First-principles data

InGaS2, sheet / PBE+D3(BJ) (remark: doubtful) / electron affinity 4.17 eV